DFT (PBEsol) predicts that Bi substituting for Te (site 2 of 3) in Cd4SeTe3 (space group Pc) (1 in 12) has an energy of substitution of 1.79 eV. BEEF-vdW predicts that a substitutional Mn impurity at the vanadium site (site 1 of 4) in trigonal TiV8Mo3 (space group P3m1) (1 in every 24 substituted) (remark: doubtful: it includes the strain energy of another functional's geometry) has an energy of substitution of -0.51 eV. r2SCAN meta-GGA predicts that Fe substituting for Pd in PtPd6Ag (space group Fm-3m) (1 in 24) (remark: doubtful: the cells may be in different spin or electronic states, so their differences needn't come from the stated change) has an energy of substitution of -0.87 eV. r2SCAN+D3(BJ)-ATM predicts that a substitutional Mg impurity at the Ba site (site 1 of 2) in orthorhombic BaTiO3 (space group C222_1) (1 in every 6 substituted) has an energy of substitution of 2.58 eV.